Zn2Cd2Mg3O7 [Cm], neutral vacancy on the magnesium sublattice (V_Mg) (site 1 of 3), 42-atom cell, from the pure elements by PBEsol => formation enthalpy 8.37 eV